tetragonal LiMnAs (P4/nmm); DFT (r2SCAN); ⟨μ$_{spin}$(Mn)⟩ including induced moments: 4.58 μ_B
hexagonal EuCu$_5$ (P6/mmm); r²SCAN+U; ⟨μ$_{spin}$(Eu)⟩ including induced moments: 7.42 μ_B
triclinic C$_{26}$H$_{28}$Cl$_2$CuN$_4$O$_8$ (P$\bar{1}$); r²SCAN+rVV10; ⟨μ$_{spin}$(Cu)⟩ including induced moments: 1 μ_B
SrLaMnO4 (I4mm); DFT (r2SCAN); ⟨μ$_{spin}$(Mn)⟩ including induced moments: 3.98 μ_B
monoclinic MnSb$_2$O$_6$Te (C2/c); r²SCAN+U; ⟨μ$_{spin}$(Mn)⟩ including induced moments: 5 μ_B
monoclinic Ag$_2$VF$_8$ (C2/m); DFT (r2SCAN); ⟨μ$_{spin}$(Ag)⟩ including induced moments: 0.50 μ_B
KMnVCl6 (P312); r²SCAN+U+rVV10; ⟨μ$_{spin}$(Mn)⟩ including induced moments: 5 μ_B; ⟨μ$_{spin}$(V)⟩ including induced moments: 2 μ_B
Tb2Fe2Si2C (C2/m); DFT (r2SCAN) (remark: With all its spins parallel, the crystal lies 43 meV per spin above this order in r2SCAN, which is far less than in the model. So its spins don't follow the model, and none of these values can be relied on); ⟨μ$_{spin}$(Fe)⟩ including induced moments: 1.37 μ_B
triclinic Ca$_2$FeWO$_6$ (P$\bar{1}$); r²SCAN+U; ⟨μ$_{spin}$(Fe)⟩ including induced moments: 4 μ_B
rhombohedral AgRuO$_3$ (R$\bar{3}$); DFT (r2SCAN); ⟨μ$_{spin}$(Ru)⟩ including induced moments: 2.46 μ_B
Tl2MoF6 (P-3m1); r²SCAN+U; ⟨μ$_{spin}$(Mo)⟩ including induced moments: 2 μ_B
monoclinic MnSe$_5$ (P2/m); r²SCAN+rVV10; ⟨μ$_{spin}$(Mn)⟩ including induced moments: 3 μ_B